Ca4AuIn (#11) | r²SCAN | resistivity times mean free path along worst axis 40.0 ×10⁻¹⁶ Ω m²
Zr3Fe8Ga (P3m1) | r²SCAN | resistivity times mean free path along worst axis 29.0 ×10⁻¹⁶ Ω m² | spin polarisation of current 46 %
TiNi7 (#187) | r²SCAN | resistivity times mean free path along worst axis 10.9 ×10⁻¹⁶ Ω m² | spin polarisation of current 3 %
Y8C3NSe3 (#166) | r²SCAN | resistivity times mean free path along worst axis 54.5 ×10⁻¹⁶ Ω m²
Hf2Ir (I4/mcm) | r²SCAN | resistivity times mean free path along worst axis 17.3 ×10⁻¹⁶ Ω m²
LaTa4Ge2 (#65) | r²SCAN | resistivity times mean free path along worst axis 30.3 ×10⁻¹⁶ Ω m²
YbPdAl2 (#63) | r²SCAN | resistivity times mean free path along worst axis 14.2 ×10⁻¹⁶ Ω m²
Pd3Cu2Zn (#164) | r²SCAN | resistivity times mean free path along worst axis 14.9 ×10⁻¹⁶ Ω m²
Sc4In5Ga2 (#10) | r²SCAN | resistivity times mean free path along worst axis 42.7 ×10⁻¹⁶ Ω m²
Y2RhIr3Ge4 (#115) | r²SCAN | resistivity times mean free path along worst axis 43.9 ×10⁻¹⁶ Ω m²
Y2Pt6CuB (#166) | r²SCAN | resistivity times mean free path along worst axis 27.8 ×10⁻¹⁶ Ω m²
Mg2Ir3Si (#65) | r²SCAN | resistivity times mean free path along worst axis 17.8 ×10⁻¹⁶ Ω m²
TmCoC (#131) | r²SCAN | resistivity times mean free path along worst axis 69.2 ×10⁻¹⁶ Ω m²
BaSrInSn (#38) | r²SCAN | resistivity times mean free path along worst axis 386 ×10⁻¹⁶ Ω m²
Sr3Ag2Ga4 (#12) | r²SCAN | resistivity times mean free path along worst axis 37.2 ×10⁻¹⁶ Ω m²
Sr2In7Ga (#115) | r²SCAN | resistivity times mean free path along worst axis 78.0 ×10⁻¹⁶ Ω m²
Ba2ScPd4Sn3 (#115) | r²SCAN | resistivity times mean free path along worst axis 70.5 ×10⁻¹⁶ Ω m²
Ca2Zn4GaSi3 (#115) | r²SCAN | resistivity times mean free path along worst axis 112 ×10⁻¹⁶ Ω m²
Sr6Mg3Zn (#11) | r²SCAN | resistivity times mean free path along worst axis 43.8 ×10⁻¹⁶ Ω m²
La2Pt3Au4 (Fmmm) | r²SCAN | resistivity times mean free path along worst axis 25.8 ×10⁻¹⁶ Ω m²
Rh3ZnIn3 (#166) | r²SCAN | resistivity times mean free path along worst axis 18.6 ×10⁻¹⁶ Ω m² | spin polarisation of current 13 %
YIr3P (#107) | r²SCAN | resistivity times mean free path along worst axis 25.8 ×10⁻¹⁶ Ω m²
Sr2Pd5Cu2Sb (#127) | r²SCAN | resistivity times mean free path along worst axis 45.2 ×10⁻¹⁶ Ω m²
NiSn (Pbam) | r²SCAN | resistivity times mean free path along worst axis 41.6 ×10⁻¹⁶ Ω m²
Na3Ce2HfS6 (#12) | r²SCAN | resistivity times mean free path along worst axis 80.4 ×10⁻¹⁶ Ω m²
La3IrIn5 (P-62m) | r²SCAN | resistivity times mean free path along worst axis 56.7 ×10⁻¹⁶ Ω m²
D022-MgAl3 | r²SCAN | resistivity times mean free path along worst axis 6.86 ×10⁻¹⁶ Ω m²
RhIrPt (#129) | r²SCAN | resistivity times mean free path along worst axis 6.02 ×10⁻¹⁶ Ω m²
AgNb2Te4 (#6) | r²SCAN+rVV10 | resistivity times mean free path along worst axis 92.7 ×10⁻¹⁶ Ω m²
La2Ni3IrGa4 (P-4m2) | r²SCAN | resistivity times mean free path along worst axis 29.7 ×10⁻¹⁶ Ω m²
NbRhSi (#62) | r²SCAN | resistivity times mean free path along worst axis 57.8 ×10⁻¹⁶ Ω m²
Sr2MgAu2 (C2/m) | r²SCAN | resistivity times mean free path along worst axis 28.0 ×10⁻¹⁶ Ω m²